Simulation summary

r²SCAN+rVV10 predicts that MoW3Se12 in P4 (remark: doubtful: it includes the strain energy of another functional's geometry) has an energy of mixing from WSe3 and MoSe3 in the P4/ncc structure of -0.470 meV/atom.
r²SCAN+rVV10 gives tetragonal MoWSe₆ in P4cc (remark: doubtful: it includes the strain energy of another functional's geometry) an energy of mixing from WSe3 and MoSe3 in the P4/ncc structure of -1.008 meV/atom.